Co2 Sn3 Te3 (space group R-3) by r2SCAN -> net magnetization 0.00 μB/atom
Al1 Cu1 S4 Zn2 (space group I-42m) by HSE06 -> net magnetization 0.00 μB/atom